Compound & Space group & System & Method & Remark & Electron effective mass [m0] & observed \\
\hline
Bi$_{2}$Te$_{3}$ & R3m, rhombohedral & - & HISS & - & 0.12 & Bi2Te3 (tetradymite, R-3m): electron mass = 0.58 m_e (density-of-states) \\
Li$_{2}$SrAsH & Cmcm, orthorhombic & - & DFT (LDA) & - & 0.71 & - \\
Na4C4P3N & Fmm2 & - & DFT-r2SCAN & doubtful & 1.07 & - \\
ScSi$_{2}$TaO$_{8}$ & I-4m2, tetragonal & - & DFT-PBEsol & - & 1.65 & - \\
PbSnSTe & P2$_{1}$/m, monoclinic & - & TM & doubtful & 0.17 & - \\
TiSnPtSe$_{6}$ & P312, trigonal & freestanding sheet, 4-layer stack & rVV10 & doubtful: the gap is so narrow that the bands may be inverted & 0.58 & - \\
Al$_{4}$SeS$_{3}$Te$_{2}$ & Cm, monoclinic & - & DFT-PBEsol & doubtful & 0.35 & - \\
Cs$_{2}$LiAgTiTe$_{4}$ & P2, monoclinic & - & DFT-r2SCAN & doubtful & 1.38 & - \\
Be$_{3}$HgTeS$_{3}$ & R3m, rhombohedral & - & DFT-PBEsol & - & 0.20 & - \\
MnSeO$_{4}$ & Cmcm, orthorhombic & - & DFT-r2SCAN & - & 0.48 & - \\
ZrSe2Cl2 & C2/m & - & TASK & - & 0.69 & - \\
BeTlBr$_{3}$ & C2/m, monoclinic & - & DFT-r2SCAN & - & 0.52 & - \\
InAlSe$_{2}$ & Cc, monoclinic & - & DFT-HSE06 & - & 0.25 & - \\
ScBi$_{2}$S$_{4}$Cl & C2/m, monoclinic & - & DFT-r2SCAN & - & 0.45 & - \\
Cd$_{5}$HgS$_{3}$Se$_{3}$ & Cm, monoclinic & - & DFT-PBEsol & - & 0.05 & - \\
Ag$_{4}$CdHgSi$_{2}$Se$_{2}$Te$_{6}$ & Cm, monoclinic & - & DFT-r2SCAN & - & 0.09 & - \\